## RbNi2Se3 [R-3m, rhombohedral]
r2SCAN shifted to the HSE06 gap results
computed onset–gap separation (E_onset − E_gap): 0.07 eV
lowest photon energy with direct absorption coefficient α_dir ≥ 10 μm⁻¹: 1.42 eV
absorption coefficient at 589 nm from direct transitions: 32 per μm
η_max of an ideal 0.5 μm thick solar cell (direct transitions only): 29.9 %

## Sr3Fe2TeO9 [P-3c1, trigonal]
r2SCAN+U results
maximum spin moment within an atomic sphere: 3.84 μ_B
energy of the lowest competing magnetic order relative to the lowest altermagnetic order: -11 meV per magnetic atom

## Ag2Au3Al2 [C2/m, monoclinic]
r2SCAN results
spectral reflectance R(λ) at 450 nm: 69 %
spectral reflectance R(λ) at 550 nm: 64 %
spectral reflectance R(λ) at 633 nm: 62 %
spectral reflectance R(λ) at 650 nm: 62 %

## titanium trialuminide [P63/mmc, hexagonal]
r2SCAN results
ε_2 at 3 eV excluding the intraband (Drude) term: 22
ε_2 at 5 eV excluding the intraband (Drude) term: 18

## BaAu4SnSb2 [P4/mmm, tetragonal]
r2SCAN+rVV10 results
ε_2 at 3 eV excluding the intraband (Drude) term: 11
ε_2 at 5 eV excluding the intraband (Drude) term: 5.6

## FeIr5 [Cm, monoclinic], Mössbauer hyperfine parameters of 193Ir
r2SCAN results
⟨δ⟩ relative to Ir metal: 0.17 mm/s

## YRhIrB2 [I-4m2]
r2SCAN results
ε_2 at 3 eV excluding the intraband (Drude) term: 12
ε_2 at 5 eV excluding the intraband (Drude) term: 7.5

## CsAcMo2O7 [P4/mmm, tetragonal]
r2SCAN+U results
electron effective mass in the ab plane: 1.8 m0
c-axis electron effective mass: 11 m0

## La3Pt8Ga3 [C2/m, monoclinic]
r2SCAN results
unscreened Drude plasma energy: 3.17 eV
lowest of the three principal unscreened plasma energies: 2.39 eV
lowest plasmon energy: 12.29 eV
negative of the ratio of the real to the imaginary part of the permittivity at 633 nm: 0.03
opaque-surface solar absorptance α_sol: 42 %
T_lum (film thickness 10 nm): 25 %

## SrIrCu2 [R3m, rhombohedral]
r2SCAN results
unscreened Drude plasma energy: 4.11 eV
lowest of the three principal unscreened plasma energies: 2.66 eV
lowest plasmon energy: 6.81 eV
opaque-surface solar absorptance α_sol: 49 %
T_lum (film thickness 10 nm): 29 %
hyperbolic spectral bandwidth Δ(ħω): 0.00 eV

## Hf4Ru5Ga [P4/mmm, tetragonal]
r2SCAN results
CIELAB lightness L*: 75
a* (CIELAB colour): 1
color parameter b*: 1
CIELAB chroma C*: 1

## Y3RhSn2 [Pnma, orthorhombic]
r2SCAN results
number of 4d electrons per yttrium atom in filled states: 1.9
mean energy of the filled yttrium 4d states measured from the Fermi level: -1.93 eV
number of 4d electrons per rhodium atom in filled states: 8.4
mean energy of the filled rhodium 4d states measured from the Fermi level: -2.46 eV
number of 5s electrons per tin atom in filled states: 1.3
mean energy of the filled tin 5s states measured from the Fermi level: -7.57 eV